Simulation summary

crystal	symmetry	case	measured	method	remark	result
AlB2-type B₂Mg	P6/mmm, No. 191	+3% axial strain along [112̄0] at fixed cross-section	-	PET-OMAD-S (machine-learned potential)	-	lowest Γ-point phonon frequency excluding acoustic modes (imaginary reported as negative) 305.3 cm⁻¹
BeBrCl₂Cs	Cc, No. 9	+1.2% uniaxial deformation along [100]	-	GGA-PBEsol	-	lowest Γ-point phonon frequency excluding acoustic modes (imaginary reported as negative) 35.02 cm⁻¹; average electronic part of the relative permittivity 2.676; directionally averaged long-wavelength refractive index 1.636
Al₃As₄In₃Sb₂	P3m1, No. 156	under biaxial strain of -3% in the (112̄0) plane, other dimensions fixed	-	r²SCAN	-	lowest Γ-point phonon frequency excluding acoustic modes (imaginary reported as negative) 28.74 cm⁻¹
AcZn2VN4	I-42m	+1% uniaxial strain along [001]	-	r²SCAN	-	lowest Γ-point phonon frequency excluding acoustic modes (imaginary reported as negative) 133.6 cm⁻¹; average electronic part of the relative permittivity 8.075; directionally averaged long-wavelength refractive index 2.842
CGaMnTa	P3̄m1, No. 164	-	-	MACE-MPA-0 (machine-learned potential)	-	lowest Γ-point phonon frequency excluding acoustic modes (imaginary reported as negative) 68.28 cm⁻¹
Ba₂Mg₃Si	R3̄m, No. 166	-	-	HSEsol	-	lowest Γ-point phonon frequency excluding acoustic modes (imaginary reported as negative) 47.51 cm⁻¹
CdPbSe₄Sn₂	P2/m, No. 10	under biaxial strain of +1.6% in the (001) plane, other dimensions fixed	-	BEEF-vdW	-	lowest Γ-point phonon frequency excluding acoustic modes (imaginary reported as negative) -46.59 cm⁻¹
Al4ZrTiO10	Amm2	-	-	MACE-MPA-0 (machine-learned potential)	-	lowest Γ-point phonon frequency excluding acoustic modes (imaginary reported as negative) 63.29 cm⁻¹
As₅Ga₂In₃	R3m, No. 160	-	-	r²SCAN	-	lowest Γ-point phonon frequency excluding acoustic modes (imaginary reported as negative) 34.87 cm⁻¹; lattice thermal conductivity at 300 K, averaged over x, y and z 15.84 W/(m K); lattice contribution to the thermal conductivity normal to the c axis at 300 K 17.07 W/(m K); lattice thermal conductivity (κxx + κyy + κzz)/3 at 300 K with one isotope per element 15.93 W/(m K)
PdCuIn2	Fm-3m	-	-	r²SCAN	-	lowest Γ-point phonon frequency excluding acoustic modes (imaginary reported as negative) 84.78 cm⁻¹
Au₂Mo₃	I4/mmm, No. 139	same cell size and shape as Ta₃Au₂	-	HSE	-	lowest Γ-point phonon frequency excluding acoustic modes (imaginary reported as negative) 77.11 cm⁻¹
Hf₂RuW	P4/mmm, No. 123	-	-	SevenNet-l3i5 (machine-learned potential)	-	lowest Γ-point phonon frequency excluding acoustic modes (imaginary reported as negative) 81.21 cm⁻¹
AgCuGa₂O₄	P6̄m2, No. 187	-	-	HSE	-	lowest Γ-point phonon frequency excluding acoustic modes (imaginary reported as negative) 43.11 cm⁻¹
InGaTe	P3m1	+1% uniaxial strain along [0001]	-	GGA-PBEsol	-	lowest Γ-point phonon frequency excluding acoustic modes (imaginary reported as negative) 73.79 cm⁻¹
cubic CsCdCl3	Pm-3m	+3% biaxial strain in the (001) plane	-	GGA-PBEsol	-	lowest Γ-point phonon frequency excluding acoustic modes (imaginary reported as negative) 41.09 cm⁻¹
Cd₂Ir₃Zr₂	R3̄m, No. 166	-	-	PET-OMat-S (machine-learned potential)	-	lowest Γ-point phonon frequency excluding acoustic modes (imaginary reported as negative) 64.60 cm⁻¹
1T-HfSe₂	-	-	-	PET-MAD-S 1.6+D3(BJ) (machine-learned potential)	-	lowest Γ-point phonon frequency excluding acoustic modes (imaginary reported as negative) 111.5 cm⁻¹
NiRhTi₂	P4/mmm, No. 123	-	-	PET-OMat-S (machine-learned potential)	-	lowest Γ-point phonon frequency excluding acoustic modes (imaginary reported as negative) 62.31 cm⁻¹
CaScZn₄	Pmmm, No. 47	+1% (001) biaxial strain	-	GGA-PBEsol	-	lowest Γ-point phonon frequency excluding acoustic modes (imaginary reported as negative) 87.95 cm⁻¹
CaO₆SeSn	P312, No. 149	-	-	LDA	-	lowest Γ-point phonon frequency excluding acoustic modes (imaginary reported as negative) 122.5 cm⁻¹; average electronic part of the relative permittivity 3.754; directionally averaged long-wavelength refractive index 1.938; birefringence Δn (ne − no) -0.193
BaGa₄Sr	F4̄3m, No. 216	-	-	MACE-MPA-0 (machine-learned potential)	-	lowest Γ-point phonon frequency excluding acoustic modes (imaginary reported as negative) 69.47 cm⁻¹
Hf₂O₅Sc₂Se₂	I4/mmm, No. 139	-	-	GGA-PBEsol	-	lowest Γ-point phonon frequency excluding acoustic modes (imaginary reported as negative) 50.14 cm⁻¹
Au₂InSb	Pm, No. 6	+0.75% uniaxial deformation along [010]	-	r²SCAN	-	lowest Γ-point phonon frequency excluding acoustic modes (imaginary reported as negative) 28.35 cm⁻¹
MgAuSb	F-43m	-	-	GGA-PBEsol	-	lowest Γ-point phonon frequency excluding acoustic modes (imaginary reported as negative) 123.4 cm⁻¹; electron-phonon coupling constant λ 0.178; 300 K electron mean free path 18.73 nm
AlN	-	shear strain of +1.5% between the [0001] and [11̄00] directions	unstrained AlN (P63mc): thermal conductivity 180 W/(m K) (substrate ceramic), thermal conductivity 285 W/(m K) (300 K); unstrained AlN (wurtzite, P63mc): thermal conductivity 180 W/(m K) (ceramic)	GGA-PBEsol	-	lowest Γ-point phonon frequency excluding acoustic modes (imaginary reported as negative) 235.3 cm⁻¹; lattice thermal conductivity at 300 K, averaged over x, y and z 307.1 W/(m K); lattice contribution to the thermal conductivity normal to the c axis at 300 K 319.1 W/(m K); κph ∥ c at 300 K 282.9 W/(m K); lattice thermal conductivity (κxx + κyy + κzz)/3 at 300 K with one isotope per element 307.4 W/(m K)
S₂Se₄Zr₃	P3̄m1, No. 164	+2% (0001) biaxial strain	-	GFN1-xTB (tight binding)	doubtful: it relaxed to a cell whose proportions differ from the given one's by over 8%	lowest Γ-point phonon frequency excluding acoustic modes (imaginary reported as negative) 19.30 cm⁻¹
GeSi₃Zr₈	P422, No. 89	-	-	PET-OMat-S (machine-learned potential)	-	lowest Γ-point phonon frequency excluding acoustic modes (imaginary reported as negative) 127.3 cm⁻¹
Hf₃SSe₇Ti	P3m1, No. 156	-	-	rVV10	-	lowest Γ-point phonon frequency excluding acoustic modes (imaginary reported as negative) 15.42 cm⁻¹
In2Ga2AsP2Sb	P2	-	-	SevenNet-l3i5 (machine-learned potential)	-	lowest Γ-point phonon frequency excluding acoustic modes (imaginary reported as negative) 64.89 cm⁻¹
CV₂	R3̄m, No. 166	-	-	r²SCAN	-	lowest Γ-point phonon frequency excluding acoustic modes (imaginary reported as negative) 239.6 cm⁻¹
Ba₂InO₆P	Fm3̄m, No. 225	+2.25% (001) biaxial strain	-	PET-OMat-S (machine-learned potential)	-	lowest Γ-point phonon frequency excluding acoustic modes (imaginary reported as negative) 111.8 cm⁻¹
BiBr₆CdCs	P312, No. 149	-	-	GGA-PBEsol	-	lowest Γ-point phonon frequency excluding acoustic modes (imaginary reported as negative) 22.11 cm⁻¹; average electronic part of the relative permittivity 3.492; directionally averaged long-wavelength refractive index 1.869; birefringence Δn (ne − no) -0.213